DFT results

Task: estimate the DFT (r2SCAN) result for CuScSe2 [Pnma].
Answer: effective mass of electrons 0.94 m0